Computed values

| Crystal | Symmetry | System | Functional | Remark | Result | lab value |
|---|---|---|---|---|---|---|
| CuGaBr₄ | - | 2D sheet, isotropic in-plane strain of +4% | DFT (PBE) | - | E(ε) − E(0) 16.16 meV/atom; average in-plane stress (tensile positive) 1.420 N/m | - |
| YGaN₂ | No. 115 | uniaxially strained by -1.5% along [001] | DFT (PBE) | - | strain averaged over the two transverse directions 0.605 % | - |
| hexagonal FeGe | P6/mmm | no spin | DFT (PBEsol) | - | energy difference E − E(FM start) 198.1 meV per Fe atom | - |
| MgAg | No. 166 | - | DFT (PBEsol) | - | calculated electronic band gap 0.00 eV | MgAg (Pm-3m): band gap = 0 eV (metallic, no gap) |
| rock-salt SnS | No. 225 | - | PET-MAD-S 1.6 (machine-learned potential) | doubtful: it includes the strain energy of another functional's geometry | total energy with respect to the Pnma structure 83.06 meV/atom | - |
| K₂HfMoS₆ | No. 123 | under 6 GPa | PET-OMat-S (machine-learned potential) | - | volume per atom 21.8 A^3/atom | - |
| Sb₂Te₃ | - | 2D sheet, isotropic in-plane strain of -1.5% | PBE+D3(BJ) | - | calculated lowest direct bandgap 0.981 eV | - |
| Pd₃Zn₃SnGe | No. 6 | +3.6% isotropic strain within the (001) plane | DFT (PBE) | - | density of states N(E) averaged over approximately EF ± 0.2 eV 0.319 states/eV per atom | - |